DFT results

Within r2SCAN meta-GGA, a neutral O interstitial in Y4Si3 (I-43d) (28-atom cell) is found to have a largest displacement of a host atom of 0.351 Å.

Within r2SCAN meta-GGA, a neutral native Fr interstitial (Frᵢ) in Fr₂PtTe₂ (#71) (35-atom simulation cell) is found to have a largest displacement of a host atom of 1.765 Å.

Within r2SCAN meta-GGA, a neutral Ge vacancy (next to 2 Ge and 2 Si) in Si3Ge2Sn (P1) (48-atom cell) is found to have a largest displacement of a host atom of 2.074 Å.

Within r2SCAN meta-GGA, a neutral native La interstitial (Laᵢ) in La₂Se₃ (lanthanum sesquiselenide) (#11) (30-atom simulation cell) is found to have a largest displacement of a host atom of 0.483 Å.

A neutral Pt-on-Si antisite (PtSi) (4-fold site) in Sr₂Pt₄Si₃ (#5) (36-atom simulation cell) was studied in r2SCAN meta-GGA (remark: doubtful: the cells may differ in a second way, such as a distortion that only some of them made, so their differences needn't come from the stated change), where its largest displacement of a host atom equals 0.331 Å.

A neutral Li interstitial in Li2MgTiO4 (I-4m2) (40-atom cell) was studied in r2SCAN meta-GGA, where its largest displacement of a host atom equals 0.629 Å.

A neutral native Zr interstitial (Zrᵢ) in Zr₄InN (#10) (24-atom simulation cell) was studied in r2SCAN meta-GGA, where its largest displacement of a host atom equals 1.117 Å.

A neutral native S interstitial (Sᵢ) in La₂GeS₅ (#55) (32-atom simulation cell) was studied in r2SCAN meta-GGA, where its largest displacement of a host atom equals 0.570 Å.

Neutral N in an interstitial position (Nᵢ) in Ag₄Cu₃ (#166) (28-atom simulation cell) was studied in r2SCAN meta-GGA, where its largest displacement of a host atom equals 0.141 Å.

Neutral Kr in an interstitial position (Krᵢ) in LiBr (lithium bromide) (#216) (54-atom simulation cell) was studied in r2SCAN meta-GGA, where its largest displacement of a host atom equals 2.025 Å.

Within r2SCAN meta-GGA, neutral H in an interstitial position (Hᵢ) in In₅Sn₂ (#12) (28-atom simulation cell) is found to have a largest displacement of a host atom of 0.656 Å.

A neutral native Al interstitial (Alᵢ) in LaIrAl₆ (#123) (32-atom simulation cell) was studied in r2SCAN meta-GGA, where its largest displacement of a host atom equals 0.142 Å.

A neutral O interstitial in NaIn3 (Pm-3m) (32-atom cell) was studied in r2SCAN meta-GGA, where its largest displacement of a host atom equals 0.057 Å.

A neutral native Rh interstitial (Rhᵢ) in Lu₄Rh₇Ge₆ (#229) (34-atom simulation cell) was studied in r2SCAN meta-GGA (remark: doubtful: the result may have an error that comes from the set-up or the analysis), where its largest displacement of a host atom equals 3.230 Å.

Neutral H in an interstitial position (Hᵢ) in Cd₇Se₂Te₅ (#160) (42-atom simulation cell) was studied in r2SCAN meta-GGA, where its largest displacement of a host atom equals 0.592 Å.

A neutral V interstitial in W2TiVO8 (Pmm2) (24-atom cell) was studied in r2SCAN meta-GGA, where its largest displacement of a host atom equals 0.462 Å.

A neutral native Sc interstitial (Scᵢ) in Sc₅As₄Se (#87) (30-atom simulation cell) was studied in r2SCAN meta-GGA, where its largest displacement of a host atom equals 0.435 Å.

Within r2SCAN meta-GGA, neutral B in an interstitial position (Bᵢ) in ZrCu₃ (#12) (36-atom simulation cell) is found to have a largest displacement of a host atom of 0.734 Å.

A neutral native C interstitial (Cᵢ) in Hf₆CN₂ (#162) (27-atom simulation cell) was studied in r2SCAN meta-GGA, where its largest displacement of a host atom equals 0.110 Å.

A neutral native Sc interstitial (Scᵢ) in ScSnF₅ (#15) (28-atom simulation cell) was studied in DFT (PBEsol), where its largest displacement of a host atom equals 1.691 Å.

Neutral C in an interstitial position (Cᵢ) in CaPt₂AlSi (#129) (30-atom simulation cell) was studied in r2SCAN meta-GGA, where its largest displacement of a host atom equals 0.461 Å.

Neutral C in an interstitial position (Cᵢ) in Mg₂Rh₂Si (#127) (40-atom simulation cell) was studied in r2SCAN meta-GGA, where its largest displacement of a host atom equals 0.328 Å.

Within r2SCAN meta-GGA, neutral Kr in an interstitial position (Krᵢ) in SrLu₂O₄ (strontium lutetium oxide) (#63) (28-atom simulation cell) is found to have a largest displacement of a host atom of 1.902 Å.

Within r2SCAN meta-GGA, neutral Li in an interstitial position (Liᵢ) in ordered Si₀.₅Ge₀.₃Sn₀.₂ (#44) (30-atom simulation cell) is found to have a largest displacement of a host atom of 0.058 Å.